Crystal  Symmetry  Case  Theory  Result
Cr<sub>4</sub>W  I4/m, No. 87  -  MACE-MPA-0 (machine-learned potential)  Voigt–Reuss–Hill shear modulus 106.6 GPa; Young's modulus E in the Hill approximation 281.3 GPa; elastic stiffness coefficient c<sub>11</sub> 418.2 GPa; elastic stiffness coefficient c<sub>12</sub> 193.5 GPa; elastic stiffness coefficient c<sub>13</sub> 158.5 GPa; elastic stiffness coefficient c<sub>33</sub> 473.5 GPa
Sn7Ge5Si2  Cm  -  PET-MAD-S 1.6 (machine-learned potential)  Voigt–Reuss–Hill shear modulus 28.00 GPa; Young's modulus E in the Hill approximation 71.10 GPa; ν<sub>VRH</sub> 0.269; H<sub>V</sub> (empirical estimate) 4.229 GPa; longitudinal sound speed in the polycrystalline material 4.117 km/s; transverse elastic wave velocity in the polycrystal 2.313 km/s
AuBaN  C2/c, No. 15  -  PET-OMat-S (machine-learned potential)  Voigt–Reuss–Hill shear modulus 16.96 GPa; Young's modulus E in the Hill approximation 44.68 GPa; ν<sub>VRH</sub> 0.317; longitudinal sound speed in the polycrystalline material 2.806 km/s; transverse elastic wave velocity in the polycrystal 1.451 km/s; θ<sub>D</sub> from elastic constants 167.8 K
AsCsNa<sub>2</sub>  R-3m, No. 166  -  PBEsol  Voigt–Reuss–Hill shear modulus 9.49 GPa; Young's modulus E in the Hill approximation 22.85 GPa; elastic stiffness coefficient c<sub>11</sub> 46.64 GPa; elastic stiffness coefficient c<sub>12</sub> 11.24 GPa; elastic stiffness coefficient c<sub>13</sub> 1.63 GPa; elastic stiffness coefficient c<sub>33</sub> 14.68 GPa
NdGeSi  Cmcm  -  MACE-MPA-0 (machine-learned potential)  Voigt–Reuss–Hill shear modulus 40.77 GPa; Young's modulus E in the Hill approximation 102.9 GPa; ν<sub>VRH</sub> 0.261; longitudinal sound speed in the polycrystalline material 4.626 km/s; transverse elastic wave velocity in the polycrystal 2.629 km/s; θ<sub>D</sub> from elastic constants 306.1 K
CsGaHg<sub>2</sub>Te<sub>4</sub>  I222, No. 23  on the lattice of CsHg2InTe4  r²SCAN  Voigt–Reuss–Hill shear modulus 6.18 GPa; Young's modulus E in the Hill approximation 15.15 GPa; ν<sub>VRH</sub> 0.225; longitudinal sound speed in the polycrystalline material 1.778 km/s; transverse elastic wave velocity in the polycrystal 1.059 km/s
YAsO<sub>4</sub> (yttrium arsenate)  P2<sub>1</sub>/c, No. 14  -  SevenNet-l3i5 (machine-learned potential)  Voigt–Reuss–Hill shear modulus 85.94 GPa; Young's modulus E in the Hill approximation 218.6 GPa; ν<sub>VRH</sub> 0.272; longitudinal sound speed in the polycrystalline material 7.033 km/s; transverse elastic wave velocity in the polycrystal 3.937 km/s; θ<sub>D</sub> from elastic constants 580.2 K
AgNi<sub>2</sub>S<sub>4</sub>  Fd-3m, No. 227  -  SevenNet-0 (machine-learned potential)  Voigt–Reuss–Hill shear modulus 19.33 GPa; Young's modulus E in the Hill approximation 54.31 GPa; elastic stiffness coefficient c<sub>11</sub> 110.0 GPa; elastic stiffness coefficient c<sub>12</sub> 87.56 GPa; elastic stiffness coefficient c<sub>44</sub> 27.82 GPa; ν<sub>VRH</sub> 0.405
LaLi<sub>5</sub>  F-43m, No. 216  -  PBEsol  Voigt–Reuss–Hill shear modulus 9.97 GPa; Young's modulus E in the Hill approximation 25.29 GPa; elastic stiffness coefficient c<sub>11</sub> 30.14 GPa; elastic stiffness coefficient c<sub>12</sub> 12.25 GPa; elastic stiffness coefficient c<sub>44</sub> 10.72 GPa; ν<sub>VRH</sub> 0.269
ClCs<sub>6</sub>FH<sub>4</sub>  C2/m, No. 12  -  PBEsol  Voigt–Reuss–Hill shear modulus 7.40 GPa; Young's modulus E in the Hill approximation 18.31 GPa; ν<sub>VRH</sub> 0.237; longitudinal sound speed in the polycrystalline material 2.395 km/s; transverse elastic wave velocity in the polycrystal 1.406 km/s
Hf<sub>2</sub>Mn<sub>3</sub>Pt<sub>3</sub>  Pmmm, No. 47  -  MACE-MPA-0 (machine-learned potential)  Voigt–Reuss–Hill shear modulus 78.62 GPa; Young's modulus E in the Hill approximation 206.4 GPa; ν<sub>VRH</sub> 0.313; longitudinal sound speed in the polycrystalline material 4.425 km/s; transverse elastic wave velocity in the polycrystal 2.310 km/s; θ<sub>D</sub> from elastic constants 308.0 K
AlCu<sub>4</sub>Pt<sub>2</sub>  R3m, No. 160  -  PET-OMat-S (machine-learned potential)  Voigt–Reuss–Hill shear modulus 51.45 GPa; Young's modulus E in the Hill approximation 139.1 GPa; elastic stiffness coefficient c<sub>11</sub> 248.1 GPa; elastic stiffness coefficient c<sub>12</sub> 112.6 GPa; elastic stiffness coefficient c<sub>13</sub> 106.3 GPa; elastic stiffness coefficient c<sub>33</sub> 260.1 GPa
Be4FeSi  F-43m  -  PBEsol  Voigt–Reuss–Hill shear modulus 159.4 GPa; Young's modulus E in the Hill approximation 369.6 GPa; elastic stiffness coefficient c<sub>11</sub> 428.0 GPa; elastic stiffness coefficient c<sub>12</sub> 57.36 GPa; elastic stiffness coefficient c<sub>44</sub> 144.1 GPa
Ba<sub>4</sub>O<sub>8</sub>RuTi  Cmmm, No. 65  -  MACE-MPA-0 (machine-learned potential)  Voigt–Reuss–Hill shear modulus 47.24 GPa; Young's modulus E in the Hill approximation 121.6 GPa; ν<sub>VRH</sub> 0.287; longitudinal sound speed in the polycrystalline material 5.068 km/s; transverse elastic wave velocity in the polycrystal 2.768 km/s; θ<sub>D</sub> from elastic constants 365.5 K
Mo<sub>4</sub>NbW  Cmmm, No. 65  -  SevenNet-0 (machine-learned potential)  Voigt–Reuss–Hill shear modulus 25.85 GPa; Young's modulus E in the Hill approximation 74.95 GPa; ν<sub>VRH</sub> 0.450; longitudinal sound speed in the polycrystalline material 5.049 km/s; transverse elastic wave velocity in the polycrystal 1.522 km/s; θ<sub>D</sub> from elastic constants 203.3 K
Cs2CuSnTeSe3  Cm  -  MACE-MPA-0 (machine-learned potential)  Voigt–Reuss–Hill shear modulus 7.09 GPa; Young's modulus E in the Hill approximation 18.59 GPa; ν<sub>VRH</sub> 0.312; longitudinal sound speed in the polycrystalline material 2.347 km/s; transverse elastic wave velocity in the polycrystal 1.228 km/s; θ<sub>D</sub> from elastic constants 124.0 K